RbICl (space group P4_2/m, tetragonal) by GGA-PBE => density 1.81 g/cm³, energy above competing phases 47 meV/atom, cohesive energy 2.45 eV/atom
Ba2AcNbO6 (space group P2_1/c, monoclinic) by r²SCAN => density 6.84 g/cm³, cohesive energy 6.35 eV/atom
K2BeSiS4 (space group C2, monoclinic) by r²SCAN => density 2.07 g/cm³, energy above competing phases 12 meV/atom, cohesive energy 4.01 eV/atom
Ag2Se (silver selenide) (space group Pm-3m, cubic) by GGA-PBE => density 2.02 g/cm³, energy above competing phases 330 meV/atom, cohesive energy 2.32 eV/atom [lab value: Ag2Se (P212121): cohesive energy = 2.91 eV per atom (heats of formation); Ag2Se (naumannite, P212121): density = 8.24 g/cm³ (calculated from X-ray cell)]